Computed values

Q: What does HSE06 give for Cr2Co (space group Fd-3m)?
A: The formation energy per atom is 1.30 eV atom⁻¹.

Task: estimate the PBEsol+SOC result for Gd2SbO2 (space group I4/mmm).
Answer: total magnetic moment per atom 2.77 μB/atom

Q: What does r²SCAN give for AgAuCu4 (space group C2/m, monoclinic) ((2,2) superlattice)?
A: The ρ is 11.43 g cm⁻³, the mean nearest-neighbour distance is 2.605 angstrom, the lattice parameter along the a axis is 11.57 angstrom, the b is 3.678 angstrom, the c is 7.632 angstrom and the β angle of the conventional unit cell is 90.02 degrees.

Task: estimate the r²SCAN result for CsKV2N4 (space group F-43m).
Answer: conduction-band effective mass 0.26 m_0